Computed values

* amorphous InGaZnO4 of low density (4.75 g/cm³), Ga atom (neighbours O at 1.81, 1.83, 1.86 and 1.94 Å; nearest metal Zn at 2.90 Å; 2.38 Å from the defect) at interstitial H (charge +1; as a hydroxyl; nearest metals Ga at 2.4 Å, Ga at 2.6 Å, Zn at 2.7 Å, Zn at 2.9 Å and In at 3.2 Å): DFT (r2SCAN) (remark: such values missed their lab check; a learned potential made the glass) ⁷¹Ga quadrupolar coupling constant C_Q 20.8 MHz, quadrupolar asymmetry 0.22